{"compound": "bare Ge(100), with buckled dimers (p(2×2))", "system": "Cl atom (bonded to Zr, and to Ge of the surface) of intact adsorbed ZrCl4, coverage 0.78 per nm²", "method": "HSE06 ΔSCF on r²SCAN+rVV10 geometries", "remark": "not checked against measurements", "core-level Cl 2p3/2 binding-energy shift (relative to Cl bonded to Zr in gaseous ZrCl4) [eV]": -2.03}
{"compound": "H–Si(100)(2×1) with one Si–H bond per dimer atom", "system": "Cl atom (bonded to Mo; Cl-Mo 2.25 Å; one of 2 alike) of intact adsorbed MoOCl4, coverage 0.85 per nm²", "method": "HSE06 ΔSCF on r²SCAN+rVV10 geometries", "remark": "not checked against measurements; partly dissociated, with a bond stretched by over 18%; at best metastable, as a reacted form is lower; a bond of the surface opens; less sure, as electrons probably drifted into a level that the hole pulls down", "core-level Cl 2p3/2 binding-energy shift (relative to Cl bonded to Mo in gaseous MoOCl4) [eV]": -2.33}
{"compound": "bare GaN (10-10) substrate", "system": "Cl atom (bonded to Cl, and to Ga of the surface) of intact adsorbed Cl2, coverage 1.01 per nm²", "method": "PBEsol ΔSCF on r²SCAN+rVV10 geometries", "remark": "not checked against measurements; at best metastable, as a reacted form is lower; less sure, as electrons probably drifted into a level that the hole pulls down", "core-level Cl 2p3/2 binding-energy shift (relative to Cl bonded to Cl in gaseous Cl2) [eV]": -3.20}
{"compound": "(111) surface of iridium with 25% of its fcc hollows occupied by oxygen in a 2×2 superstructure", "system": "Cl atom (bonded to W; Cl-W 2.30 Å) of intact adsorbed WOCl4, coverage 0.98 per nm²", "method": "RPBE ΔSCF on r²SCAN+rVV10 geometries", "remark": "not checked against measurements; partly dissociated, with a bond stretched by over 18%; at best metastable, as a reacted form is lower; a bond of the surface opens", "core-level Cl 2p3/2 binding-energy shift (relative to Cl bonded to W in gaseous WOCl4, after adding the adsorbate-free surface's work function) [eV]": -2.68}
{"compound": "clean monoclinic ZrO2(-111) surface", "system": "Cl atom (in Cl3Ge; bonded to Ge, and to Zr of the surface; one of 2 alike) of reacted GeCl4 (split into Cl3Ge (on O and Zr) and Cl (on Zr)), coverage 0.75 per nm²", "method": "PBEsol ΔSCF on r²SCAN+rVV10 geometries", "remark": "not checked against measurements; other products may be lower", "core-level Cl 2p3/2 binding-energy shift (relative to Cl bonded to Ge in gaseous GeCl4) [eV]": -1.17}
{"compound": "bare Mo(110) surface", "system": "Cl atom (in Cl3Ta; bonded to Ta) of reacted TaCl5 (split into Cl3Ta (on Mo) and 2 × Cl (on Mo)), coverage 0.89 per nm²", "method": "r²SCAN ΔSCF on r²SCAN+rVV10 geometries", "remark": "not checked against measurements; other products may be lower; a charge-transfer final state, so the main line may lie higher", "core-level Cl 2p3/2 binding-energy shift (relative to Cl bonded to Ta in gaseous TaCl5, a mean over 5 such atoms, after adding the adsorbate-free surface's work function) [eV]": -2.68, "final-state (screening) part of the Cl 2p3/2 shift (relative to Cl bonded to Ta in gaseous TaCl5, a mean over 5 such atoms, after adding the adsorbate-free surface's work function) [eV]": -2.06}
{"compound": "bare TiN (100) substrate", "system": "Cl atom (bonded to Ti of the surface) of the adsorbed product of the step ZrCl4 → ZrCl3* + Cl*, coverage 0.86 per nm²", "method": "PBEsol ΔSCF on r²SCAN+rVV10 geometries", "remark": "not checked against measurements; the product may have lower forms", "core-level Cl 2p3/2 binding-energy shift (relative to Cl bonded to Zr in gaseous ZrCl4, after adding the adsorbate-free surface's work function) [eV]": -5.08}
{"compound": "α-cristobalite SiO2(101) surface with 2.4 OSi(CH3)3 and 2.4 OH groups per nm²", "system": "Cl atom (bonded to Mo; one of 3 alike) of intact adsorbed MoCl5, coverage 0.61 per nm²", "method": "PBEsol ΔSCF on r²SCAN+rVV10 geometries", "remark": "not checked against measurements; one of several forms of this termination; less sure, as electrons probably drifted into a level that the hole pulls down", "core-level Cl 2p3/2 binding-energy shift (relative to Cl bonded to H in gaseous HCl) [eV]": -3.15}
{"compound": "bare W(110)", "system": "Cl atom (bonded to Si, and to W of the surface; one of 2 alike) of intact adsorbed Si(nPr)Cl3, coverage 0.88 per nm²", "method": "PBEsol ΔSCF on r²SCAN+rVV10 geometries", "remark": "not checked against measurements; at best metastable, as a reacted form is lower", "core-level Cl 2p3/2 binding-energy shift (relative to Cl bonded to Si in gaseous Si(nPr)Cl3, after adding the adsorbate-free surface's work function) [eV]": -0.81}
{"compound": "Ru(0001) with a quarter monolayer of atomic oxygen adsorbed at hcp hollows in a (2×2) arrangement", "system": "Cl atom (bonded to Ge; one of 3 alike) of intact adsorbed GeCl4, coverage 0.99 per nm²", "method": "r²SCAN ΔSCF on r²SCAN+rVV10 geometries", "remark": "not checked against measurements; at best metastable, as a reacted form is lower", "core-level Cl 2p3/2 binding-energy shift (relative to Cl bonded to Ge in gaseous GeCl4, after adding the adsorbate-free surface's work function) [eV]": -2.05, "initial-state part of the Cl 2p3/2 shift (relative to Cl bonded to Ge in gaseous GeCl4, after adding the adsorbate-free surface's work function) [eV]": 0.52, "final-state (screening) part of the Cl 2p3/2 shift (relative to Cl bonded to Ge in gaseous GeCl4, after adding the adsorbate-free surface's work function) [eV]": -2.57}
{"compound": "(-111)-oriented monoclinic HfO2 after surface hydroxylation (2.3 × 10¹⁴ terminal and 2.3 × 10¹⁴ bridging OH groups/cm²)", "system": "Cl atom (bonded to Hf; accepting an H bond from O) of intact adsorbed HfCp2Cl2, coverage 0.76 per nm²", "method": "r²SCAN ΔSCF on r²SCAN+rVV10 geometries", "remark": "not checked against measurements", "core-level Cl 2p3/2 binding-energy shift (relative to Cl bonded to Hf in gaseous HfCp2Cl2) [eV]": -0.92, "initial-state part of the Cl 2p3/2 shift (relative to Cl bonded to Hf in gaseous HfCp2Cl2) [eV]": -0.01, "final-state (screening) part of the Cl 2p3/2 shift (relative to Cl bonded to Hf in gaseous HfCp2Cl2) [eV]": -0.91}